Computed values

| crystal | symmetry | case | method | shear modulus (VRH average) [GPa] | isotropic Young's modulus in the Voigt–Reuss–Hill (VRH) scheme [GPa] | second-order elastic constant C$_{11}$ [GPa] | second-order elastic constant C$_{12}$ [GPa] | second-order elastic constant C$_{13}$ [GPa] | second-order elastic constant C$_{33}$ [GPa] |
|---|---|---|---|---|---|---|---|---|---|
| Cu$_{2}$In$_{2}$SnSb | R3m, No. 160 | in the Au$_{2}$In$_{2}$SnSb lattice | DFT (PBEsol) | 13.83 | 36.56 | 54.20 | 21.76 | 26.89 | 47.88 |